| crystal | space group | method | remark | energy of formation [eV/atom] | lab value |
|---|---|---|---|---|---|
| BaCa3Zn2N2Sb2 | Pm, monoclinic | WC | - | -0.9 | - |
| Y2Sc2BiTe3 | Cmmm | LAK | doubtful: it includes the strain energy of another functional's geometry | -1.0 | - |
| RhNi3 | P63/mmc, hexagonal | r2SCAN | - | 0.0 | - |
| AgGaTe2 | I-42d | PET-OMat-S (machine-learned potential) | - | -0.3 | formation enthalpy -140.2 kJ/mol |